First-principles data

(11-20)-oriented HfN surface (P6_3mc, #186), 6.9 Å film / DFT (PBE) / theoretical electronic band gap 0.00 eV [measured: bulk HfN (Fm-3m): band gap = 0 eV (a metal, no gap)]
Ga4N3Cl3 (Cm), sheet, 1 layer / HSE06@PBE (remark: doubtful) / IP 7.58 eV
MoVS2Se2 (P-6m2), Cl substituting for S, 12.5% Cl / DFT-LDA / net μ_spin per cell 0.000 μB / maximum local spin moment 0.002 μB
AlGa4N5 (I-4, #82) / PET-MAD-S 1.6 (machine-learned potential) / elastic stiffness coefficient c44 166.7 GPa / VRH Poisson's ratio 0.251 / Vickers hardness predicted by an empirical model 17.41 GPa / polycrystalline longitudinal sound velocity 7.883 km/s / shear sound speed (polycrystalline) 4.545 km/s / ΘD (elastic) 671.9 K
LiInO (P4/mmm, #123), under -1.5% of biaxial strain in the (001) plane (on the ordered crystal's own axes) / WC / DOS within ~0.4 eV of EF 0.166 states/eV per atom
MoSiC2 (P3m1), P substituting for C (site 4 of 6), 1 in 24 / DFT (PBE) / DOS within ~0.4 eV of EF 0.460 states/eV per atom
Al2YLaO6 (R32, #155), neutral Al vacancy defect (Vac_Al), 40-atom cell / DFT (PBEsol) / average outward movement of the atoms coordinating the defect site 0.120 Å / maximum host-atom displacement 0.567 Å
Co2AgCu4 (C2/m), (100) surface, 5.3 Å film / r2SCAN meta-GGA (remark: doubtful: it includes the strain energy of another functional's geometry) / surface energy γ 1.96 J m-2
PdPtSi (F-43m, #216) / DFT (PBE) / volume per atom 15.7 Å3/atom
Sn2Mg3Pd3 (Pmm2, #25), Al incorporated on the Sn sublattice (Al_Sn) (site 2 of 2), 25% Al / DFT (PBEsol) / DOS within ~0.4 eV of EF 0.316 states/eV per atom
RuMo (P-6m2, #187), Au incorporated on the Ru sublattice (Au_Ru), 1 in 18 / DFT (PBE) / DOS within ~0.4 eV of EF 0.900 states/eV per atom
Ta4GeC3 (P-43m, #215), neutral C vacancy defect (Vac_C), 64-atom cell / r2SCAN meta-GGA / average outward movement of the atoms coordinating the defect site -0.095 Å / maximum host-atom displacement 0.102 Å
vacancy-ordered double perovskite WRb2Cl6, neutral Rb self-interstitial (Rb_i), 36-atom cell, from the pure elements / DFT (PBE) (remark: doubtful: it includes the strain energy of another functional's geometry) / defect formation energy 0.45 eV
MoHfCN (P3m1, #156) / DFT-LDA / enthalpy of formation -0.85 eV atom⁻¹
(100)-oriented Si2CGe surface (P-4m2, #115), 12.2 Å film / DFT (PBEsol) / DOS within ~0.2 eV of EF 0.132 states/eV per atom
(010)-oriented NbTiSi4 surface (Amm2, #38), 5.3 Å film / DFT (PBEsol) / vacuum work function 4.60 eV
Ni2Si (Pnma), Au substituting for Ni (site 2 of 2), 6.25% Au / DFT (PBEsol) / DOS within ~0.4 eV of EF 0.417 states/eV per atom
(010)-oriented Mo2AsP surface (Pmc2_1, #26), 6.4 Å film / DFT (PBE) / surface energy γ 2.18 J m-2
Sn2TiSi3O12 (P2, #3) / rigid-ion Morse (force field) / shear sound speed (polycrystalline) 2.123 km/s / ΘD (elastic) 272.5 K
(100)-oriented AlGa surface (C2/m, #12), 14.2 Å film / r2SCAN meta-GGA / vacuum work function 4.16 eV
Li4H3O3Cl (P21/m) / DFT (PBEsol) (remark: doubtful) / hole effective mass (harmonic mean over directions) 4.342 m0
Al2InScO6 (R3, #146) / vdW-DF-cx (remark: doubtful) / hole effective mass (harmonic mean over directions) 1.671 m0
(11-20)-oriented HgCdSSe surface (R3m, #160), 4.3 Å film / DFT-LDA / conduction band minimum below the vacuum level 4.30 eV
(11-20)-oriented Cd2AsCl surface (R3m, #160), 4.4 Å film / r2SCAN meta-GGA / conduction band minimum below the vacuum level 3.54 eV